| compound | case | method | remark | result |
|---|---|---|---|---|
| bare anatase-phase TiO2 (101) substrate | O atom (bonded to H and C, and to Ti of the surface; donating an H bond to O) of intact adsorbed iPrOH, adsorbate coverage of 0.86 per nm² | HSE06 ΔSCF on r²SCAN+rVV10 geometries | not checked against measurements | O 1s XPS binding-energy shift w.r.t. O bonded to H and C in gas-phase (CH3)2CHOH 0.23 eV |
| the reactant complex of the gas-phase reaction MoOCl4 + Si(OH)3(Si(OH)3) → MoO(Si(OH)3)Cl3 + SiCl(OH)3 | singlet; second reactant: a molecular model of an oxygen vacancy, which is an Si-Si bond; surface modeled: silica | r²SCAN-D4//ωB97X-D3(BJ) | not checked against measurements | enthalpy change from the free reactants at 298 K -68.3 kJ mol⁻¹ |